DFT results

amorphous InGaZnO4 (cooled at 3 K/ps), O atom (bonded to 1 In, 1 Ga and 1 Zn; 3.89 Å from the defect) at an O vacancy holding one H (charge +1; as H on metal; the missing O was bonded to 1 In, 1 Ga and 2 Zn; nearest metals Zn at 1.8 Å, In at 2.2 Å, Zn at 2.3 Å, Zn at 3.0 Å and Ga at 3.1 Å) by DFT (r2SCAN) (remark: such values missed their lab check; a learned potential made the glass) -> ¹⁷O NMR quadrupolar coupling parameter C_Q 5.03 MHz, asymmetry η$_Q$ of the quadrupole coupling tensor 0.65